First-principles data

HSE06 on r²SCAN geometries gives an In atom (with a share of the trapped electrons; neighbours O at 2.22, 2.31, 2.36 and 2.43 Å; nearest metal Zn at 2.96 Å; 2.47 Å from the defect) at interstitial H (charge -1; as a hydroxyl; nearest metals Zn at 2.4 Å, In at 2.5 Å, In at 2.5 Å, In at 2.6 Å and Ga at 2.9 Å) in InGaZnO4 in a low-density amorphous state at 5.53 g/cm³ (remark: such values missed their lab check, which had only other elements; a learned potential made the glass; it may ionize in a larger cell; metals trap two of the electrons, and in HSE06 such forms are almost never as stable as charge +1) a C_Q(¹¹⁵In) of 181 MHz and a ηQ of 0.73.